DFT results

We ran DFT-PBEsol on the Va_{Al}^× defect (site 7 of 8) in Ti3MoAl8 (No. 44) (relative to the pure elements, supercell of 24 atoms) and found that its defect formation energy is 1.74 eV.

When the Mg_{Zn}^× defect in Mg2ZnO3 (No. 164) (biaxial ε∥ = +1.2% in (0001) ({111} in cubic indices), 24 atoms/cell, μi from the pure elements) is calculated with MACE-MPA-0 (machine-learned potential), the defect formation energy is -2.87 eV.

When the S_{Hg}^× defect (site 1 of 2) in ordered Cd0.6Hg0.4S (No. 160) (relative to the pure elements, supercell of 30 atoms) is calculated with DFT (LDA) (remark: doubtful: it includes the strain energy of another functional's geometry), the defect formation energy is 2.00 eV.

When a neutral Y vacancy in YRu2Si2 (I4/mmm) (25-atom cell, from the pure elements) is calculated with DFT-PBEsol, the defect formation energy is 5.28 eV.

When a neutral Zn vacancy in wurtzite ZnO (P63mc) (36-atom cell, Zn-rich) is calculated with PET-OMat-S (machine-learned potential), the defect formation energy is 5.27 eV.

We ran r2SCAN+rVV10 on the Va_{In}^× defect (next to 1 Au and 12 In) in AuIn2 (No. 129) (24-atom supercell, In-rich conditions) (remark: doubtful: it includes the strain energy of another functional's geometry) and found that its defect formation energy is 0.56 eV.

We ran DFT (r2SCAN) on the Va_{Al}^× defect (site 3 of 4) in GaAl2Sb3 (No. 156) (relative to the pure elements, supercell of 36 atoms) (remark: doubtful) and found that its defect formation energy is 2.82 eV.

We ran DFT-PBEsol on the Ru_{Co}^× defect in Mo2RuCo (No. 123) (relative to the pure elements, supercell of 32 atoms) and found that its defect formation energy is 0.07 eV.